Computed values

HSE predicts that the H interstitial near the SiO2/4H-SiC(1-100) interface (0.1 Å into the 4H-SiC from interface 1, bonded to 1 O at charge +1, bonded to 1 O at charge -1) (remark: one site in one model; its depth differs with its charge; this method missed its lab check; includes rebonding) has a vertical transition level for charge 0 to +1 above the VBM of 4H-SiC of 0.06 eV, a reorganization energy in the final charge state, q = 0 → +1 of 2.08 eV and a configuration coordinate displacement ΔQ for the +1/0 transition of 9.2 amu^½ Å.